First-principles data

Calculations on Mn₂FeSi (F4̄3m, #216) (wavelength: 633, thickness: 10) with r²SCAN, from the optical spectrum yield a plasma energy of the free electrons of 1.69 eV.
Calculations on Zr₅O₂ (C2/c, #15) with r²SCAN, from the optical spectrum yield a plasma energy of the free electrons of 2.00 eV.
With r²SCAN, from the optical spectrum, we obtain for HfZr2Bi3 (Cmcm) a plasma energy of the free electrons of 2.22 eV.
Calculations on AlTi2V2N3 (P63/mmc) (wavelength: 633, thickness: 10) with PBEsol, from the optical spectrum yield a plasma energy of the free electrons of 2.98 eV.
Calculations on Hf₃C₂O (C2/m, #12) with r²SCAN, from the optical spectrum yield a plasma energy of the free electrons of 4.60 eV.
Calculations on Hf₅ZnSb₃ (P6₃/mcm, #193) with r²SCAN+rVV10, from the optical spectrum yield a plasma energy of the free electrons of 2.82 eV.
Calculations on V₂BC (Cmcm, #63) with r²SCAN, from the optical spectrum yield a plasma energy of the free electrons of 4.22 eV.
With r²SCAN, from the optical spectrum, we obtain for MgAg₆Sn (P6̄m2, #187) a plasma energy of the free electrons of 6.85 eV.